DFT results

DFT (r2SCAN) run on LaPdAuSn [P-3m1, no. 164] finished: number of electrons in occupied 5d states per Au atom = 9.6, barycentre of the filled part of the Au 5d band referenced to the Fermi energy = -4.80 eV, number of electrons in occupied 5s states per Sn atom = 1.4, barycentre of the filled part of the Sn 5s band referenced to the Fermi energy = -7.52 eV, number of electrons in occupied 5p states per Sn atom = 2.9, barycentre of the filled part of the Sn 5p band referenced to the Fermi energy = -2.63 eV
DFT (r2SCAN) run on NiIr3 [I4/mmm] finished: ωp = 5.52 eV, Fermi velocity vF (rms) = 4.31 ×10⁵ m/s, ρ0λ product = 7.68 ×10⁻¹⁶ Ω m², smallest principal plasma frequency = 4.28 eV, maximum plasma frequency = 6.04 eV, ρλ product along the best axis = 6.54 ×10⁻¹⁶ Ω m²
r²SCAN+U run on Ni3Sn2V(PO4)6 [R3] finished: magnetic moment = 0.08 μB/atom
r²SCAN+U+rVV10 run on Tl3WI2Br6 [P-1, no. 2] finished: W-projected spin moment magnitude from a calculation with spin-orbit coupling = 1.37 Bohr magnetons, I-projected spin moment magnitude from a calculation with spin-orbit coupling = 0.17 Bohr magnetons